Computed values

At the ωB97M-V/SMD//B3LYP-D4 with 12 explicit outer waters and a learned potential's vibrations level, the aqueous conversion of [Mn(C2H4NO2)(OH)(H2O)3] (octahedral, sextet, ligand bound by 1 amine N and 1 carboxyl O) to [Mn(C2H4NO2)(OH)(H2O)2] (trigonal bipyramidal, sextet, ligand bound by 1 amine N and 1 carboxyl O) (balanced by liquid water; ligand, in any protonation state: glycinate) (remark: not checked against measurements; unsure by about 10 kJ/mol) shows a standard Gibbs energy change at 25 °C of 14.0 kJ/mol. According to rev-vdW-DF2//r²SCAN+rVV10, the etch step (*N)2(*NH)SiF + HF(g) + H2O(g) → (*N)(*NH)SiF2 + *NH + H2O(g) (HF breaking the Si-N back bond (to *N), with H2O as the proton's relay) on β-Si3N4(0001) surface with 6.0 NH2 and 6.0 NH groups per nm² (1.50 nm² surface cell) (remark: not checked against measurements) has a co-adsorption energy of both molecules before reaction (negative if bound) of -1.29 eV, a reaction energy (from the separated reactants to the separated products) of 0.25 eV, a reaction energy (from the separated reactants to the separated products, at the best site found) of -0.18 eV and a reaction energy (from the separated reactants to the adsorbed products, before desorption) of -0.20 eV. At the r²SCAN on HSE06 geometries level, Mg on Ga's site next to interstitial F in wurtzite GaN (space group P63mc) (charge -1, spin 1/2, about Cs symmetry, nucleus: N with 4 Ga at 1.94 to 1.96 Å, 2.77 Å from the atom with the most spin) (remark: in a test radical the isotropic part was over 25% off the all-electron value) shows an isotropic ¹⁴N hyperfine coupling a of 15.1 MHz and an axial ¹⁴N hyperfine coupling b (A∥ = a + 2b) of 4.39 MHz. According to binary-encounter-Bethe (BEB) theory on G0W0 levels//ωB97X-D3(BJ), gaseous WF3Cl2 (name: dichlorotrifluorotungsten) (remark: not checked against measurements) has a peak total electron-impact ionization cross section of 14.0 Å² and an electron energy at the peak of the ionization cross section of 88 eV. According to rev-vdW-DF2, CH3CH2I(ads) → C2H5(ads) + I(ads) on Mo(110) at a Cl precoverage of 8.9 nm⁻² (surface cell area 1.12 nm²) (remark: the barrier may be too high, as the path starts above the reactants' lowest state; the saddle is mainly another motion than the bond's breaking) has a C-I distance in the transition state (breaking bond) of 3.49 Å, a magnitude of the transition state's imaginary frequency (rigid slab) of 124 cm-1, a net Bader charge on the adsorbate in the transition state of -0.28 e and a zero-point correction to the forward barrier of -0.08 eV. According to HSE06 (partly with r²SCAN force constants) + T-matrix and Boltzmann transport, an As-for-Hf substitution (AsHf) in monoclinic hafnium(IV) oxide (charge state +1, free-carrier scattering neglected, defect concentration 1 × 10²⁰ cm⁻³, directionally averaged) (remark: the same calculation in r2SCAN missed its lab check on dopants that give free carriers; the defect's scattering is probably a little low; the host's anharmonic force constants fit less well than usual) has a lattice thermal conductivity at 200 K of 16.5 W/(m K), a lattice thermal conductivity at 400 K of 8.43 W/(m K) and a lattice thermal conductivity at 600 K of 5.88 W/(m K). At the HSE06-D3(BJ)//r²SCAN+rVV10 level, the etch step (*Ge)SiH(OH)2 + HF(g) → *GeH + SiHF(OH)2(g) (HF breaking the last Si-Ge back bond) on Ge(111), with one H on each top Ge atom (1.25 nm² cell) (remark: not checked against measurements) shows an adsorption energy before reaction (negative if bound) of -0.44 eV, a reaction energy (from the separated reactants to the separated products) of -0.99 eV, a reaction energy (from the separated reactants to the adsorbed products, before desorption) of -1.22 eV and a desorption energy of the gaseous product of 0.23 eV. According to rev-vdW-DF2 on r²SCAN+rVV10 geometries, the reaction Si-CH3 + H2S → Si-SH + CH4 of one molecule with one Si-CH3 bond in amorphous SiC:H dielectric whose H atomic fraction is 42% (represented by Si40C44H60) (reacting bond Si–C, d = 1.87 Å, one site picked for a low TS, attacked Si: 1 H, 3 C neighbours, leaving C: 3 H, 1 Si neighbours at 107°, 112°, 114° to the bond) (remark: barely checked against measurements; the glass is a bond-switching model; probably about 0.2 eV too low, to judge by coupled cluster on molecules) has a transition-state energy (relative to the free gas and the empty glass) of 1.78 eV and an activation barrier (from the molecule's lowest state beside the bond) of 1.78 eV. According to r²SCAN, Sn substituting for Al at the coincidence interface of Al-terminated θ-CuAl2(001) with TiN(001) (one solute atom per 0.72 nm², matched at 1:4 surface cells, rotated by 0°, TiN strained by 0.3% and 0.3%) (remark: not checked against measurements; an idealized interface, with no sites tried inside the TiN) has a free-surface segregation energy from a substitutional site in bulk CuAl2 (negative if bound) (solute on the TiN fracture surface) of 0.57 eV. According to optB86b-vdW on r²SCAN geometries, a Co-for-Al substitution (CoAl) in gold dialuminide (space group #225) (Δμi ≤ 0 and vacancy E_f ≥ 0 as the only bounds on the rich limits, no limits from other compounds) (remark: not checked against measurements) has a solution energy (Au-rich, Co from bulk Co) of 1.06 eV and a solution energy (Al-rich, Co from bulk Co) of 1.72 eV. At the binary-encounter-Bethe (BEB) theory on G0W0 levels//ωB97X-D3(BJ) level, gaseous CBr2I2 (name: dibromodiiodomethane) (remark: not checked against measurements) shows an electron energy at the peak of the ionization cross section of 58 eV. According to LAK on r²SCAN geometries, an In atom (bonded to 5 O; 3.87 Å from the defect) at interstitial H (charge -1; as H on metal; nearest metals Ga at 1.6 Å, In at 2.9 Å, In at 3.1 Å, Zn at 3.2 Å and In at 3.3 Å) in amorphous In-Ga-Zn-O (In:Ga:Zn = 10:1:1) (remark: such values missed their lab check, which had only other elements; a learned potential made the glass; the structure isn't a minimum in HSE06; usually not the lowest form at this charge) has a quadrupole coupling C_Q of ¹¹⁵In of 184 MHz.